Crystal; Space group; Case; Functional; Electron band mass [m0]
K2CuSb; Cmcm; (001) biaxial strain, ε = -1%; TASK; 0.51